Calculated properties

| formula | space group | system | functional | remark | surface energy [J/m²] |
|---|---|---|---|---|---|
| Y5Ta2O12 | C2/m | (001) surface | r²SCAN+rVV10 | - | 1.4 |
| Ta2O5 | C2/c, monoclinic | (1 1 -1)-oriented surface | DFT (r2SCAN) | - | 0.9 |
| Hf4ReMnIr2 | R-3m, rhombohedral | (11-23)-oriented surface, no spin | DFT (r2SCAN) | - | 2.8 |
| CoAl2O4 | Fd-3m | (311) surface | DFT (r2SCAN) | may be polar | 1.9 |
| LiMg2AlO4 | Pmc21, orthorhombic | (1 1 0)-oriented surface | DFT (r2SCAN) | - | 1.5 |
| Lu2Ge2O7 | C2/m, monoclinic | (1 3 2)-oriented surface | DFT (r2SCAN) | - | 1.2 |
| Ni2BeSi | Fm-3m | (111) surface, no spin | DFT (r2SCAN) | - | 2.0 |
| Ti8P9 | P63/mmc | (0001) surface | DFT (r2SCAN) | - | 1.1 |